DFT (r2SCAN) run on gamma-Ge₃N₄, -2.4% biaxial strain in (110), no Poisson relaxation finished: electron effective mass m* = 0.35 mₑ